With HSE06 hybrid DFT, we obtain for a Sb-on-Mn substitution in cubic manganese nickel sulfide (MnNi3S4) (P-43m, no. 215) (1 out of 4) a density of states within about 0.4 eV of the Fermi level of 0.550 states/eV per atom.

Calculations on neutral antisite Co on the Ge sublattice in orthorhombic SrCo2GeN (Cmcm, no. 63) (30 atoms/cell) with r2SCAN+rVV10 (remark: doubtful: the cells may be in different spin or electronic states, so their differences needn't come from the stated change) yield a density of states within about 0.4 eV of the Fermi level of 0.451 states/eV per atom, a spin polarisation near the Fermi level of 7.70 %, a net spin moment of the cell of 3.167 μB and a largest spin moment on one atom of 2.133 μB.